DFT results

compound, space group, method, mass per unit volume [g/cm^3], E_hull (compound itself excluded from the hull) [meV/atom], cohesive energy (E_coh) [eV/atom], DOS(E_F) [per eV per atom]
Ni₂La₂Br, P-6m2, PBE, 6.31, -44, 4.71, 0.96